DFT results

Calculations on CsErCdTe3 in Cmcm with r2SCAN+rVV10 and r2SCAN yield an electron polaron coupling constant α of 1.77, a polaron binding energy for electrons of 29 meV, an electron polaron effective mass of 0.72 mₑ, a Fröhlich α (holes) of 1.67, a hole polaron stabilization energy of 27 meV and a polaron effective mass m_p* (holes) of 0.61 mₑ.